Calculated properties

compound	case	method	remark	leading-edge position of the O K-edge XAS at σ_abs = 0.25 Mb [eV]	centre of gravity of the oxygen K-edge X-ray absorption spectrum over 528–548 eV [eV]	O K-edge XAS peak position (1st of 2 peaks) [eV]	E_peak (O K-edge XAS, 2nd of 2 peaks) [eV]
amorphous Ga-Zn mixed oxide with a molar Ga-to-Zn ratio of 1:1	O atom (neighbours Ga at 1.82 Å (which has 4 O), Zn at 1.89 Å (4 O), Zn at 1.96 Å (4 O)), melt-quench model no. 4, without defects, 1 eV smearing, energy calibration from the experimental ZnO peak position	r2SCAN with half a core hole	such values missed their lab check; a learned potential made the glass	532.35	539.04	537.4	544.1
amorphous In2O3	O atom (neighbours In at 2.08 Å (which has 4 O), In at 2.11 Å (5 O), In at 2.17 Å (6 O)), melt-quench model no. 7, without defects, 1 eV smearing, energy calibration from the experimental ZnO peak position	r2SCAN with half a core hole	such values missed their lab check; a learned potential made the glass	530.88	537.92	533.2	537.7
amorphous Ga-Zn mixed oxide with a molar Ga-to-Zn ratio of 5:1	O atom (neighbours Ga at 1.88 Å (which has 5 O), Zn at 1.91 Å (4 O), Ga at 2.01 Å (5 O)), melt-quench model no. 3, without defects, 1 eV smearing, energy calibration from the experimental ZnO peak position	r2SCAN with a full core hole	such values missed their lab check; a learned potential made the glass	531.99	538.75	533.7	539.5
a-In–Ga–Zn–O with cation ratio In:Ga:Zn = 1:3:2	O atom (neighbours Ga at 1.84 Å (which has 4 O), Ga at 1.87 Å (4 O), In at 2.15 Å (5 O)), melt-quench model no. 6, without defects, 1 eV smearing, energy calibration from the experimental ZnO peak position	r2SCAN with half a core hole	such values missed their lab check; a learned potential made the glass	532.78	539.01	534.5	537.6